Computed values

clean Si(001)-2×1, with its top layer of P, neutral S atom on Si's site, 2.36 nm² cell by r2SCAN+rVV10 (remark: this method missed its lab check; may include the trapping of the dopant's carrier) -> segregation energy from the ninth to the third atomic layer (under a dimer row), negative if favourable -0.26 eV, fourth-layer segregation energy under a dimer row, referenced to the ninth layer, negative if favourable -0.09 eV, segregation energy from the ninth to the sixth atomic layer, negative if favourable -0.03 eV